Calculated properties

At the B2GP-PLYP-D3(BJ)//ωB97X-D3(BJ) level, the gas-phase dissociative ionization e⁻ + AlMe2(tBu) → AlMe(tBu)⁺ + CH3 + 2 e⁻ (remark: not checked against measurements) shows a thermochemical threshold energy at 0 K of 9.38 eV.
At the r²SCAN-D4//ωB97X-D3(BJ) level, Sn(OH)₂⁺ formation from gas-phase SnCl(OH)₂ (e⁻ + SnCl(OH)₂ → Sn(OH)₂⁺ + Cl + 2e⁻) (remark: not checked against measurements) shows a thermochemical threshold energy at 0 K of 11.29 eV.